{"compound": "HfO2/SiO2 on Si(110)", "system": "Si dangling bond (backed by three Si, a centre of the Pb family) with added H near the interface, 0.9 Å into the Si from interface 1, the upper (110) face of Si against SiO2", "method": "DFT-HSE06", "remark": "one site in one model; a lower structure may be missing; this method missed its lab check", "passivation energy E_pass vs. molecular H2 (E_F = E_v + E_g/2 of Si, exothermic if negative) [eV]": -0.73}
{"compound": "Al occupying a lattice site of Si with additional H near the interface between a film of SiO2 and its Si(001) substrate", "system": "3.6 Å into the Si from interface 1", "method": "DFT-HSE06", "remark": "one site in one model; not checked against measurements", "passivation energy E_pass vs. molecular H2 (E_F = E_v + E_g/2 of Si, exothermic if negative) [eV]": 0.20}